According to r²SCAN, In2Pu [Fd-3m, #227] (remark: doubtful: the average over energy may be far from the value at the Fermi level itself, and can even change the other way) has an average DOS within approximately ±0.2 eV of the Fermi level of 1.540 states/eV per atom.
According to PBEsol, CuFeNb3 [Fmmm, #69] ((001) plane strained biaxially by -0.75%) has an average DOS within approximately ±0.2 eV of the Fermi level of 1.162 states/eV per atom, a strain energy per atom of 0.801 meV atom⁻¹ and a direction-averaged in-plane stress σip (positive for tension) of -1.033 GPa.